DFT results

At the HSE06 level, AlLiSi (F-43m) shows a calculated band gap of 0.48 eV.
According to r2SCAN+rVV10, the (11-1) surface of Ba2W3O10 (C2/m) has a surface energy of 1.04 J/m².